Computed values

| Compound | Space group | System | Method | Remark | Result |
|---|---|---|---|---|---|
| one Cd atom on free-standing graphene with a trivacancy | - | where it lands, in a periodic sheet of 69 atoms | r2SCAN+rVV10 | - | vacuum level on the atom's side minus Fermi level 3.92 eV |
| CuAu-type InGaAs2 | - | Si_Ga-H_i pair, In and Ga in alternate (001) planes (the real alloy is mostly random), charge 0, Cs symmetry, local vibrational mode: the 2nd highest of 5, a bend or wag of H across its bond to Si | r²SCAN | - | Δω_harm (H→D at the defect) -259.3 cm⁻¹; ratio of harmonic wavenumbers before and after replacing the H atom in the defect with deuterium 1.407 |
| zinc blende AlN with Zn on 25% of the cation sites and W on 8.33% of the cation sites | - | stress-free, one quasi-random Al32Zn12W4N48 cell | r2SCAN+rVV10 | - | Al effective coordination number 3.9; mean bond length of aluminum atoms 1.889 Å; Zn effective coordination number 3.7; mean bond length of zinc atoms 2.008 Å; W effective coordination number 4.0; mean bond length of tungsten atoms 1.870 Å |
| ZrP | Fm-3m | (110) top surface, current in that plane and perpendicular to [1-10], single crystal with fully diffuse surfaces | r2SCAN + a Boltzmann size-effect model | not checked against measurements; its bulk resistivity comes from a calculation that missed its lab check | 295 K resistivity of a 5 nm-thick film 33.4 uOhm cm; 295 K resistivity of a 10 nm-thick film 30.5 uOhm cm; 295 K resistivity of a 20 nm-thick film 29.1 uOhm cm |
| bare W(110) | - | reaction MoOCl4 → MoOCl3* + Cl* at a full inhibitor layer of aniline (bound by aniline → C6H6N* + ½ H2; 2.0 per nm²), less one molecule per cell,, 1.48 nm² cell | r2SCAN+rVV10 | - | atoms-in-molecules (AIM) charge of the reacting Mo atom at the transition state 1.11 e; atoms-in-molecules (AIM) charge of the reacting Cl atom at the transition state -0.62 e |
| amorphous In-Ga-Zn-O (In:Ga:Zn = 1:1:4) | - | Zn atom (bonded to 3 O; to 4 O without the defect; 2.54 Å from the defect) at an O vacancy holding one H (charge -1; as H on metal; the missing O was bonded to 1 Ga and 2 Zn; nearest metals Ga at 1.9 Å, Zn at 2.0 Å, Zn at 2.5 Å, Zn at 3.5 Å and Zn at 3.6 Å) | r²SCAN | not checked against measurements; a learned potential made the glass; metals trap two of the electrons, and in HSE06 such forms are almost never as stable as charge +1; includes a lasting rearrangement of the glass; without the cell's charged background, about 0.2 eV higher per unit of positive charge; with the core hole its sign may differ | initial-state zinc 1s core-electron binding energy minus its mean value in the film without defects 0.67 eV; initial-state Zn 1s core-level binding energy shift relative to the same atom in the defect-free structure 1.10 eV |
| F-terminated Si(100)-(2×1) (one F per dimer atom) | - | etch step (*Si)CF3 + HF(g) → *SiF + CHF3(g) (HF breaking the last C-Si back bond; once the site has reacted with 2 F2; C in place of the reacting Si atom), 1.18 nm² slab model | HSE06-D3(BJ)//r2SCAN+rVV10 with a ωB97M-V cluster correction | not checked against measurements; may include the relief of strain in an etched pit | E(separated products) − E(separated reactants) -1.54 eV; reaction energy from separated reactants to adsorbed products -1.77 eV; energy required to desorb the volatile reaction product 0.23 eV |
| AlH2(CH3) adsorbed on the Al-terminated θ-CuAl2(001) surface | - | - | RPBE//rev-vdW-DF2 | the same calculation in rev-vdW-DF2 missed its lab check | Ead (negative = bound) -1.51 eV; formation energy referenced to solid Al and gas-phase CH4 and H2 0.04 eV |
| amorphous InGaZnO4 surface model (OH coverage = 6.9 nm⁻²) | - | band of the torsion of OH bonded to Ga (mixed with the bend of OH bonded to two Zn; 2 modes per cell), A_cell = 1.2 nm² | r2SCAN+rVV10 | not checked against measurements; one small patch, and a learned potential made the glass | infrared intensity per cell for polarization perpendicular to the surface 25 km/mol |
| O_i in a-Ga-Zn-O (Ga:Zn = 1:5) | - | mean over sites, Fermi level at the conduction band minimum, against ½O2 | HSE06 (relaxed in HSE06) | a learned potential made the glass; not checked against measurements, and a related check on crystals missed | E_form, charge state 0 0.79 eV; E_form, charge state -1 0.00 eV; E_form, charge state -2 -1.50 eV |
| the gas-phase dissociative ionization e⁻ + Ru(dmbd)(CO)2 → Ru(CO)2 + dmbd⁺ + 2 e⁻ | - | dmbd: 2,3-dimethylbutadiene | B2GP-PLYP-D3(BJ)//ωB97X-D3(BJ) | not checked against measurements | reaction threshold energy from thermochemistry at 0 K 11.37 eV |
| PFO* → PO* + F* on Ir(111) | - | - | RPBE//rev-vdW-DF2 | not checked against measurements | ΔE_rxn (species adsorbed separately) 0.50 eV |